DFT results

Q: What does RPBE give for a single C adatom on Hf(0001) (remark: not checked against measurements; the adatom is metastable, as it's lower once it enters or rearranges the surface; the slab's magnetism may be an artefact)?
A: The adsorption energy from the free atom (negative if bound) is -7.895 eV.

Q: What does PW6B95-D3(BJ)//ωB97X-D3(BJ) give for the reaction of W(NH₂)₂Cl₄ with NH₃ to form W(NH₂)₃Cl₃ and HCl in the gas phase (remark: the same calculation in ωB97M-V missed its lab check on activation energies)?
A: The transition-state enthalpy at 298 K (relative to the separated reactants, singlet path, step 1 of 2) is 27.0 kJ/mol.